Computed values

[HSE06-D3(BJ)//r2SCAN+rVV10] w-CoO(0001) with a bridging OH density of 5.7 × 10¹⁴ cm⁻² (Co native oxide model), bis(cyclopentadienyl)ruthenium adsorbed, 1.40 nm² cell (remark: not checked against measurements): non-dissociative adsorption energy (negative if bound) = -0.77 eV
[rev-vdW-DF2//r2SCAN+rVV10] a-Si3N4 surface bearing 4.3 NH2 groups and 4.3 NH groups per nm², trichloro(cyclopentadienyl)hafnium adsorbed, 1.16 nm² cell (remark: not checked against measurements; one patch of a glass that a learned potential made; the slab has a lower form): non-dissociative adsorption energy (negative if bound) = -1.28 eV
[rev-vdW-DF2//r2SCAN+rVV10] amorphous Al2O3 with 7.2×10¹⁴ OH/cm², MoO2Cl2 adsorbed on a full inhibitor layer of 1,2-ethanedithiol (bound by ethanedithiol + OH* → C2H5S2* + H2O; 2.7 per nm²), 1.11 nm² cell (remark: not checked against measurements; includes a rearrangement of the surface; one patch of a glass that a learned potential made; the slab has a lower form): non-dissociative adsorption energy (negative if bound) = -0.90 eV
[r2SCAN+rVV10] SiOCH, modeled as methylated amorphous SiO2 with 2.8 Si-CH3 and 1.4 OH per nm², Mo(CO)6 adsorbed, 1.45 nm² cell (remark: not checked against measurements; one patch of a glass that a learned potential made; the slab may have a lower form): non-dissociative adsorption energy (negative if bound) = -0.60 eV
[optB88-vdW//r2SCAN+rVV10] bare Ru(0001) slab, RuO4 adsorbed on a full inhibitor layer of C6H6 (bound by C6H6 → C6H6*; 2.5 per nm²), less one molecule per cell,, 1.57 nm² cell (remark: not checked against measurements): non-dissociative adsorption energy (negative if bound) = -4.37 eV
[r2SCAN+rVV10] hydroxylated ZrO2(-111) in the monoclinic phase, with 4.5 bridging OH/nm², tetrakis(dimethylamido)hafnium adsorbed on a full inhibitor layer of butanal (bound by butanal + H* → C4H9O*; 3.0 per nm²), less one molecule per cell,, 1.33 nm² cell (remark: not checked against measurements): non-dissociative adsorption energy (negative if bound) = -2.08 eV
[rev-vdW-DF2//r2SCAN+rVV10] bare W(110), (diisopropylamino)silane adsorbed, 1.13 nm² cell (remark: this method missed its lab check on desorption): non-dissociative adsorption energy (negative if bound) = -3.17 eV
[rev-vdW-DF2//r2SCAN+rVV10] bare Cu(111), H2O adsorbed on a full inhibitor layer of 3-hexyne (bound by hexyne → C6H9* + ½ H2; 2.7 per nm²), 1.48 nm² cell (remark: r2SCAN+rVV10 missed its lab check on layers' densities and losses): non-dissociative adsorption energy (negative if bound) = -0.30 eV